First-principles data

Crystal & Space group & System & Theory & Remark & Surface energy [J/m2] \\
\hline
Hg7Na & Fm-3m, no. 225 & (111) slab & r²SCAN & - & 0.2 \\
NaGaTe2 & I4/mcm & (110) surface & r²SCAN+rVV10 & may be polar & 0.7 \\
Dy3SnC & Pm-3m & (210) surface & r²SCAN & - & 1.4 \\
Ca3PbSe4 & R-3m & (0001) surface & r²SCAN & - & 0.4 \\
Co6LiGe6 & P6/mmm, no. 191 & (20-23) slab & r²SCAN & - & 1.6 \\
Al4ThSi2 & Cmmm, no. 65 & (150) slab & r²SCAN & - & 1.0 \\
B2 RuZr & - & (210) slab & r²SCAN & - & 2.5 \\
TiPdGe & P-62m & (10-11) surface & r²SCAN & - & 1.7 \\
Bi3Ba6O & Cmc21, no. 36 & (021) slab & r²SCAN+rVV10 & - & 0.5 \\
TbDy2Pd & Pnma & (110) surface & r²SCAN & - & 1.1 \\
Al2CaO4 & P21/c, no. 14 & (10-1) slab & r²SCAN & perhaps lowered by a distortion & 1.3 \\
Ta3YO9 & P21/m, no. 11 & (10-2) slab & r²SCAN & - & 0.9 \\